Calculated properties

| compound | symmetry | system | method | result |
|---|---|---|---|---|
| ordered Ga0.2Al0.8P | I-4 | - | TM | volume 20.2 Å³ per atom |
| MgTi2Cu3 | P4/mmm | keeping the MgTi2Pd3 lattice | SOGGA | density of states within about 0.2 eV of the Fermi level 1.038 states/eV per atom; spin polarisation near the Fermi level 5.56 %; largest spin moment on one atom 0.385 μB |